Simulation summary

| formula | symmetry | system | theory | remark | result |
|---|---|---|---|---|---|
| orthorhombic InAuZrTe3 | No. 63 | - | r2SCAN | - | density of states within about 0.4 eV of the Fermi level 0.189 states/eV per atom |
| monoclinic Sr2AlGeAs(1 0 0) surface | No. 11 | slab thickness = 14.6 Å | optB86b-vdW | doubtful: it includes the strain energy of another functional's geometry | surface energy 0.48 J/m2 |
| SrTa2V2O11 | Cm | Zr substituting for V (site 2 of 2), 1 in 4 | r2SCAN50 | - | theoretical widest gap near the Fermi level 6.844 eV; theoretical gap between filled and empty levels 6.844 eV; net spin moment of the cell 1 μB; largest spin moment on one atom 0.871 μB |
| tetragonal CuAl5(1 0 1) surface | No. 123 | slab thickness = 5.4 Å | vdW-DF3-opt2 | doubtful: it includes the strain energy of another functional's geometry | surface energy 1.17 J/m2 |
| W2GeSi3 | Immm | (010) surface, 4.0 Å film | PBEsol | - | work function 4.52 eV |
| Ru4FeIr4 | I4/mmm | (101) surface, 3.4 Å film | PBEsol | - | mean distance to the nearest neighbour 2.468 Å; distance between the film's outermost nuclei 2.116 Å; shortest distance between two atoms 2.453 Å |
| tetragonal Mo2VO6 | No. 136 | - | r2SCAN | - | density of states within about 0.4 eV of the Fermi level 0.400 states/eV per atom; spin polarisation near the Fermi level 27.37 %; largest spin moment on one atom 1.207 μB |
| In2B2As3Sb | Cm | neutral In vacancy (next to 2 As and 2 Sb), 48-atom cell, from the pure elements | N12 | doubtful: it includes the strain energy of another functional's geometry | formation energy -0.62 eV |
| Ca4Sn2N | I41/amd | (001) surface, 7.2 Å film | r2SCAN | - | mean distance to the nearest neighbour 2.630 Å; distance between the film's outermost nuclei 4.704 Å; shortest distance between two atoms 2.352 Å |
| trigonal Mg2B | No. 164 | - | HSE06 | - | theoretical band gap 0.00 eV |
| Hf2Ni4ZnIn | P-3m1 | - | HSE06 | - | density of states within about 0.2 eV of the Fermi level 0.540 states/eV per atom |
| monoclinic Al5GaP2As4 | No. 5 | - | PBEsol | - | theoretical band gap 0.00 eV |
| cubic SrPdP(0 0 1) surface | No. 198 | slab thickness = 9.5 Å | PBEsol | - | density of states within about 0.2 eV of the Fermi level 0.442 states/eV per atom |
| tetragonal Ti4TaFe5 | No. 123 | - | PBEsol+DMFT | - | largest lasting moment of a d shell in the paramagnet 0.411 μB; largest instantaneous moment of a d shell 1.706 μB; mass enhancement of the quasiparticles 1.482 |
| cubic YRuGa3 | No. 221 | In substitutional on Ga (10-fold site), site fraction 1/18 | PBEsol | - | density of states within about 0.4 eV of the Fermi level 0.415 states/eV per atom |
| Mg3Pt12Ge | P4/mmm | - | LDA | - | density of states within about 0.4 eV of the Fermi level 0.704 states/eV per atom |
| tetragonal Fe5CoNi4(1 1 0) surface | No. 83 | slab thickness = 7.9 Å | r2SCAN | - | work function 4.16 eV |
| NbCoP | Pnma | (100) surface, 12.1 Å film | HSEsol | - | density of states within about 0.2 eV of the Fermi level 0.466 states/eV per atom |
| KNaTeBr6 | P312 | neutral K interstitial, 27-atom cell, from the pure elements | PET-OMat-S (machine-learned potential) | - | formation energy -2.35 eV |
| V2Ru2Ga | Cmcm | (110) surface, 8.9 Å film | HSE06 | - | theoretical band gap 0.00 eV |
| MnP-type IrSi | Pnma | - | rVV10 | - | theoretical band gap 0.00 eV |
| monoclinic NaSnF2Cl(0 0 1) surface | No. 11 | slab thickness = 7.7 Å | HISS | - | theoretical smallest direct gap 5.369 eV |
| monoclinic Ca2PtAs2(0 0 1) surface | No. 12 | slab thickness = 9.6 Å | PET-OMat-S (machine-learned potential) | - | surface energy 0.50 J/m2 |
| tetragonal CrRu2Zn | No. 123 | - | PBEsol | - | elastic constant C33 284.8 GPa; elastic constant C44 139.1 GPa; Poisson's ratio (Hill average) 0.344 |